an NbOI2-type monolayer of NbOClI (Cl above, I below), in a form with no polar shift, on the polar form's lattice by LDA (remark: not checked against measurements; it has no polar well) -> E − E_polar -0.01 meV per 8-atom cell